Q: What does r²SCAN give for dissolved Ru in Mo3Si (Pm-3n) (rich limits set by the pure elements or spontaneous vacancies, ignoring other compounds) (remark: not checked against measurements)?
A: The Q_int (equilibrium, Mo-rich, from the most stable site) is 7.00 eV and the Q_int (equilibrium, Si-rich, from the most stable site) is 7.44 eV.